Compound	System	Method	Remark	Result
hydroxylated α-cristobalite SiO2(101) (single silanols, 4.9 OH/nm²)	band of the O-H stretch of weakly hydrogen-bonded OH bonded to Si (the 2nd highest in wavenumber of 3 such; 2 modes per cell) at the reacting site after the step O-H* + HfCp2Cl2 → O-Hf(C5H5)2Cl* + HCl, 1.6 nm² cell	r2SCAN+rVV10	the product may have lower forms	mean bond distance of the stretching bonds 0.966 Å; Cartesian IFC between the bonded atoms in the bond direction 48.1 eV/Å²; H-bond length d(H···O) 2.39 Å
hydroxylated α-Al2O3(0001), with 15.3 bridging OH per nm²	band of the O-H stretch of hydrogen-bonded OH bonded to two Al and Hf (2 modes per cell) at the reacting site before the step O-H* + O-Hf(OH)3* → (O)2Hf(OH)2* + H2O (earlier: HfCl4 binds at O-H and loses Cl as HCl, then H2O replaces the grafted group's Cl with OH, releasing HCl (three times)), 1.4 nm² cell	PBEsol	-	mean bond distance of the stretching bonds 0.999 Å
β-Si3N4(0001) with 6.0 NH2 and 6.0 NH per nm²	band of the N-H stretch of hydrogen-bonded NH bonded to two Si (one mode per cell) at the reacting site after the step N-H* + SiPh(OMe)3 → N-SiPh(OMe)2* + MeOH, 1.5 nm² cell	PBEsol	the product may have lower forms	mean bond distance of the stretching bonds 1.048 Å
otherwise H-covered Si(110)	band of the antisymmetric C-H stretch of CH3 bonded to Ga (4 modes per cell) at the reacting site after the step Ga(CH3)3(g) → Ga(CH3)2* + CH3* (at two bonded surface atoms (bare Si and bare Si)), 1.3 nm² cell	PBEsol	the product may have lower forms	mean bond distance of the stretching bonds 1.103 Å